Calculated properties

At the RPBE-D3//r²SCAN+rVV10 level, HfCp(NMe2)3 adsorbed on bare anatase TiO2(101) (adsorbed without dissociation, 0.52/nm²) (remark: not checked against measurements; the gap nearly closes, so it's sensitive to the cell and method) shows an adsorbate binding energy E_b (more negative = stronger binding) of -1.36 eV.
According to r²SCAN+rVV10//rev-vdW-DF2, NH3* decomposition to NH2* and H* on the (111) face of iridium carrying 1.9 acetylacetonate groups per square nanometer (1.61 nm² cell, acac: acetylacetonate) (remark: the same calculation in rev-vdW-DF2 missed its lab check on clean surfaces' barriers; any barrier to entering the layer is left out) has a transition-state energy relative to the gas-phase reactant of -0.16 eV.
According to r²SCAN ΔSCF on r²SCAN+rVV10 geometries, a C atom (bonded to 3 H and C; 1.9 Å above the adsorbate-free surface's top heavy atom; one of 2 alike) of intact adsorbed AlEt3 on bare monoclinic HfO2(-111) (coverage 0.76 per nm²) (remark: its lab check passed, but had no case like this) has an E_B(C 1s) (adsorbate-free surface E_vac = 0, calibrated to one experimental line) of 289.71 eV.
According to harmonic transition-state theory on rev-vdW-DF2, the reaction Ti(CH3NCH2)(N(CH3)2)Cl2* → Ti(N(CH3)2)Cl2* + CH3NCH2* on N/Ti-terminated TiN(100) (remark: this method missed its lab check on barriers) has a log10 k_f(200 °C) in s⁻¹ of 1.7, a log10 k_f(300 °C) in s⁻¹ of 3.9, a log10 k_f(400 °C) in s⁻¹ of 5.3 and a base-10 logarithm of the per-site reverse rate constant in s⁻¹ at 300 °C and unit coverages of 11.4.
According to ωB97M-V/C-PCM//B3LYP-D4, SiO2 etching in water (cluster Si(OH)2F-OSiH3, Si-O bond broken by 2 HF) (associative route in 1 M pre-associated etchant with 3 extra explicit solvent waters) (remark: this method missed its lab check) has a free energy of the product complex with respect to the isolated reactants at 25 °C of 12.5 kJ/mol.
At the ωB97X-D3(BJ) level, the gas-phase oxidative addition Pt(acac)2 + Si2H6 → Pt(SiH3)2(acac)2 (acac: acetylacetonate) shows a first reactant's Hirshfeld charge on platinum of 0.34 e, a Si-Si bond length (reacting bond, second reactant) of 2.33 angstrom, a Si–Si Mayer BO (reacting bond of reactant 2) of 0.95 and a Hirshfeld partial charge on Si at the reaction site of the second reactant of 0.2 e.
At the PBEsol + a Boltzmann size-effect model level, B2 NiAl (no grain boundaries, completely diffuse surface scattering, orientation average) (remark: not checked against measurements; its bulk resistivity comes from a calculation that missed its lab check) shows a 295 K resistivity of a square nanowire, 5 nm × 5 nm cross-section of 20.9 micro-ohm cm, a 295 K resistivity of a square nanowire, 10 nm × 10 nm cross-section of 13.4 micro-ohm cm, a 295 K resistivity of a square nanowire, 20 nm × 20 nm cross-section of 9.47 micro-ohm cm and a 295 K resistivity of a square nanowire, 50 nm × 50 nm cross-section of 6.98 micro-ohm cm.
At the r²SCAN+rVV10 level, an inhibitor layer of 1-hexyne (bound by BuCCH → C6H9* + ½ H2) on clean W(110) (lateral cell area: 1.48 nm²) (remark: this method missed its lab check on layers' densities and losses) shows a reaction energy per added molecule from 4 to 4.7 per nm² of -3.43 eV.
According to HSE06 + Boltzmann transport with a constant mean free path, InNbS2 (space group P-6m2) (r2SCAN structure) (remark: the same calculation in r2SCAN missed its lab check) has a low-field ordinary Hall constant at 295 K for a field applied along the a direction (positive if hole-like) of 3.77 ×10⁻¹⁰ m³/C, a 295 K low-field ordinary Hall coefficient (B along c, electrons negative, holes positive) of 2.17 ×10⁻¹⁰ m³/C and a directionally averaged low-field Hall coefficient R_0 at T = 295 K of 3.24 ×10⁻¹⁰ m³/C.
According to r²SCAN-D4//ωB97X-D3(BJ), the gas-phase dissociative ionization e⁻ + MoO2Cl2(OMe2) → MoO2Cl(OMe2)⁺ + Cl + 2 e⁻ (remark: not checked against measurements) has a 0 K thermochemical threshold energy of 10.73 eV.
At the HSE06+D3(BJ)//r²SCAN+rVV10 level, a single Pt adatom on 4H-SiC(0001), with one H on each top Si atom (any adsorbate–surface reaction included) (remark: the same calculation in r2SCAN+rVV10 missed its lab check; it reacts with the surface, and a lower structure may well be missing) shows a binding energy relative to the free atom (positive = bound) of 4.08 eV.
According to transition-state theory on rev-vdW-DF2//r²SCAN+rVV10, the reaction O-H* + Hf(NEtMe)4 → O-Hf(NEtMe)3* + HNEtMe (Hf(NEtMe)4 = tetrakis(ethylmethylamido)hafnium) at a full inhibitor layer of (dimethylamino)trimethylsilane (bound by SiMe3(NMe2) + H* → SiC3H9* + C2H7N; 2.8 per nm²) on amorphous SiO2 with 4.1 OH/nm² (supercell area 1.45 nm², p_gas = 10 Pa) (remark: not checked against measurements; an unconfirmed saddle; one patch of a glass that a learned potential made; the separated products may be too high; the slab has a lower form; with estimated vibrations) has a lg(r_net / s⁻¹) per site, competing pathways excluded, T = 150 °C of -25.3, a lg(r_net / s⁻¹) per site, competing pathways excluded, T = 250 °C of -22.0 and a lg(r_net / s⁻¹) per site, competing pathways excluded, T = 350 °C of -19.7.
According to rev-vdW-DF2, dissociation of adsorbed SiI2OH into SiIOH* and I* on Si-terminated t-WSi2(112) (tetragonal) (remark: the saddle has no imaginary mode on a rigid slab) has a stretched Si-I bond length in the TS geometry (bond breaking) of 3.15 angstrom, a Bader charge on the adsorbate in the transition state (net) of -0.36 e and a zero-point energy correction to the forward activation energy of 0.00 eV.
According to HSE06, wurtzite Al0.83Sc0.17N with 12.5% Gd on the cation sublattice (fully relaxed, single Al34Sc8Gd6N48 SQS, single domain) (remark: not checked against measurements) has a piezoelectric stress coefficient e33 of 2.17 C m⁻², a piezoelectric stress coefficient e31 of -0.70 C m⁻², a piezoelectric stress coefficient e15 of -0.31 C m⁻² and a piezoelectric stress constant e31,f of a clamped thin film of -1.85 C m⁻².
According to a collision-limit estimate on ωB97M(2)//PBE0-D3(BJ), the gas-phase reaction P(NMe2) → P + NMe2 (remark: not checked against measurements) has a log10 of the upper limit to the high-pressure-limit rate constant (s⁻¹) at 200 °C of -13.8, a log10 of the upper limit to the high-pressure-limit rate constant (s⁻¹) at 300 °C of -8.4 and a log10 of the upper limit to the high-pressure-limit rate constant (s⁻¹) at 400 °C of -4.6.
At the r²SCAN level, the F-terminated Si dangling bond (Si2O≡Si-F) near the Al2O3/Si(001) interface (0.6 Å inside the Si from interface 1, where its top (001) surface meets Al2O3) (remark: one site in one model; the site was built around H, so may be tight; a lower structure may be missing; not checked against measurements) shows a passivation reaction energy referenced to molecular F2 (E_F at Si mid-gap, negative = exothermic) of -5.06 eV and a ΔE_pass (from HF, 1/2 H2 released, E_F at Si midgap, negative if exothermic) of -2.24 eV.
At the r²SCAN+rVV10 level, the band of the O-H stretch of weakly hydrogen-bonded OH bonded to three Mg and Mo (2 modes per cell) at the reacting site after the step O-H* + MoO2Cl2 → O-MoO2Cl* + HCl on hydroxylated MgO(111), with 13.1 bridging OH per nm² (lateral cell size 0.9 nm²) (remark: such values missed their lab check in r2SCAN+rVV10; the product may have lower forms; rough for a hydrogen-bonded group) shows a ν_anh (Morse estimate) of 3559 cm⁻¹.
At the DD-r²SCAN level, Hf(Zr) in m-ZrO2 (ground-state configuration in each charge state) (remark: not checked against measurements) shows a P_min (q = 0), lowest principal value of the elastic dipole tensor P_ij (P > 0 for expansion) of -1.1 eV, an intermediate eigenvalue of the elastic dipole tensor in charge state 0 (positive for lattice expansion) of -0.9 eV and a maximum eigenvalue of the elastic dipole tensor P_ij for q = 0 (positive = expansive) of -0.6 eV.
According to RPBE//rev-vdW-DF2, dissociation of adsorbed CH3CC into CH2CC* and H* on Si-terminated t-MoSi2(112) (tetragonal) (remark: not checked against measurements; the surface itself rearranges) has a ΔE of reaction with adsorbates at infinite separation of 0.40 eV.
According to r²SCAN ΔSCF, a Ti atom (bonded to 2 O at 1.74 to 1.86 Å and 2 N at 1.96 to 2.00 Å; 1.6 Å from the defect's centre; 1.0 Å outside the electrode's outer plane) at a Ti vacancy (in the electrode's outer plane) in a stack of amorphous HfO2 between TiN(001) electrodes with 5.2 more O per nm² (remark: atoms' shifts narrowly missed their lab check; one small model of the interface; the stack has a lower, rebuilt form; atoms move off their sites) has a defect-induced shift in the Ti 2p binding energy of the same atom of 0.21 eV.
According to PBE0-D3(BJ)//ωB97X-D3(BJ), the gas-phase dissociative ionization e⁻ + GaMe3 → GaMe2⁺ + CH3 + 2 e⁻ (remark: not checked against measurements) has a 0 K thermochemical threshold energy of 9.04 eV.
According to PBEsol, perovskite SrTiO3 with 1 Y for Ti and 1 F for O in 8 formula units (lowest arrangement found, stress-free, space group P1, pseudocubic axes a ≤ b ≤ c) (remark: the same calculation in r2SCAN+rVV10 missed its lab check; the cell is polar, so this may be a frozen ferroelectric's response; omits the quantum motion that keeps real SrTiO3 non-polar) has an a-axis soft-mode frequency of 80 cm⁻¹, a soft-mode frequency (E ∥ b) of 218 cm⁻¹, a soft phonon frequency for polarization along c of 137 cm⁻¹, a Δε_soft/ε_ion along a of 0.12, a fractional soft-mode contribution to ε_ion along b of 0.12 and a c-axis soft-mode contribution normalized to the c-axis ionic dielectric constant of 0.13.
At the r²SCAN level, an O atom (bonded to 2 In and 2 Zn; 3.34 Å from the defect) at interstitial H (charge +1; as a hydroxyl; nearest metals Zn at 2.6 Å, In at 2.6 Å, In at 2.8 Å, Zn at 2.8 Å and Ga at 3.0 Å) in amorphous indium gallium zinc oxide with an atomic ratio of In:Ga:Zn = 1:1:2 (remark: not checked against measurements; a learned potential made the glass; without the cell's charged background, about 0.2 eV higher per unit of positive charge; with the core hole its sign may differ) shows an initial-state O 1s binding energy relative to the average for oxygen in the defect-free film of 0.38 eV and an initial-state oxygen 1s core-electron binding energy minus that of the same atom without the defect of 0.20 eV.
At the r²SCAN ΔSCF on r²SCAN+rVV10 geometries level, a surface Rh atom (bonded to 9 Rh, and to O of the adsorbate; 0.1 Å above the adsorbate-free surface's top heavy atom; one of 6 alike) beside reacted O3 (split into O (on Rh) and O2 (on Rh)) on clean Rh(111) (surface coverage 1.01 nm⁻²) (remark: other products may be lower) shows a Rh 3d5/2 core-electron binding energy (CEBE) from E_F on a scale anchored to one measured line of 307.08 eV, a ΔE_B(Rh 3d5/2) relative to the substrate line of -0.14 eV, an initial-state contribution to the Rh 3d5/2 core-level shift relative to the substrate peak of -0.23 eV and a Rh 3d5/2 final-state shift vs. the substrate line of 0.09 eV.
At the ωB97M-V//ωB97X-D3(BJ) level, the gas-phase dissociative ionization e⁻ + La(vinyl)Cl2 → La(vinyl)Cl⁺ + Cl + 2 e⁻ (remark: not checked against measurements) shows a 0 K thermochemical threshold energy of 10.74 eV.
According to HSE06 on r²SCAN geometries, an H atom (neighbours Ga at 1.61 Å (which has 3 O), Zn at 1.94 Å (4 O); nearest O at 2.64 and 2.75 Å) at an O vacancy holding one H (charge +1; as H on metal; the missing O was bonded to 1 In, 1 Ga and 2 Zn; nearest metals Ga at 1.9 Å, Zn at 2.3 Å, Zn at 2.4 Å, In at 2.5 Å and Zn at 3.2 Å) in am-InGaZnO4 (remark: such values missed their lab check, which had only other elements; a learned potential made the glass) has a NQCC C_Q for ²H of 0.071 MHz and an electric-field-gradient (EFG) asymmetry η of 0.18.
At the r²SCAN+rVV10 level, layered hexagonal (held flat) GaN with Y on 8.33% of the cation sites (clamped to the wurtzite phase's (0001) plane at -1% biaxial strain, one quasi-random Ga44Y4N48 cell) shows an average QTAIM atomic charge of Ga of 1.67 e, an average QTAIM atomic charge of Y of 2.01 e and an average QTAIM atomic charge of N of -1.70 e.
At the PBEsol level, perovskite (BaTiO3)_8 containing 2 substitutional Ca at Ba positions (1 SQS cell, unstressed, sp. gr. P4mm, a_pc ≤ b_pc ≤ c_pc) (remark: the same calculation in PBEsol on the r2SCAN+rVV10 structure missed its lab check) shows an ion-clamped dielectric constant in the a direction of 6.24, an electronic dielectric constant ε_∞ along b of 6.24 and a high-frequency dielectric constant along c of 5.54.
At the scalar-relativistic MP2 level, an isolated neutral Co–Rh atom pair (lowest state found, referenced to the free atoms) (remark: not checked against measurements) shows an interaction energy ΔE_int at 0.7 Å of 547.3 eV, an interaction energy ΔE_int at 0.8 Å of 309.5 eV, an interaction energy ΔE_int at 0.9 Å of 181.3 eV, an interaction energy ΔE_int at 1 Å of 107.6 eV, an interaction energy ΔE_int at 1.1 Å of 63.18 eV and an interaction energy ΔE_int at 1.2 Å of 36.11 eV.
According to ωB97M-V//ωB97X-D3(BJ), gaseous GaMe2(PMe3) (name: dimethyl(trimethylphosphine)gallium) (remark: not checked against measurements) has an adiabatic ionization energy of 4.61 eV.
At the r²SCAN+rVV10 level, H2Se adsorbed on fluorinated α-Al2O3(0001), with 15.3 bridging F per nm² (coverage 0.73 per nm², intact) shows a surface distortion energy of 0.00 eV, a deformation energy of the adsorbate of 0.00 eV, an adsorbate-surface interaction energy E_int at the adsorbed geometry of -0.15 eV, a nonlocal vdW term of the adsorption energy of -0.11 eV, a change in zero-point vibrational energy on adsorption of 0.03 eV and a top harmonic vibrational wavenumber of the adsorbate of 2439 cm⁻¹.
According to rev-vdW-DF2//r²SCAN+rVV10, a neutral Sc atom on Ga's site in clean GaN(0001) with a 2×2 Ga-adatom reconstruction (1.05 nm² slab cell) (remark: r2SCAN+rVV10 missed its lab check) has a segregation energy from the fifth atomic layer to an adatom's place (negative if favourable) of 2.58 eV, a segregation energy from the fifth atomic layer to the top atomic layer (a site that bears an adatom) (negative if favourable) of 0.25 eV, a segregation energy from the fifth atomic layer to the top atomic layer (a threefold site) (negative if favourable) of -0.65 eV and a ΔE_seg from the 5th to the 3rd atomic layer (negative favours segregation) of -0.11 eV.